Simulation summary

At the hybrid DFT (HSE06) level, a (100) film of Fe₁₀Si (about 10 Å thick, with ruthenium in place of the outermost iron) (remark: doubtful) shows a vacuum work function of 4.0 eV.

According to MVS, the (110) surface of MnRh₂Al (space group Fm3̄m) (d_slab = 6.3 Å) has a vacuum work function of 4.6 eV.

According to DFT (r2SCAN), the (110) surface of V2Ru2Ga (space group Cmcm) (5.9 Å film) has a vacuum work function of 3.9 eV.

According to rVV10, a sheet of Zr₂VSe₆ (space group R3̄) (2-layer-thick film) has a vacuum work function of 5.7 eV.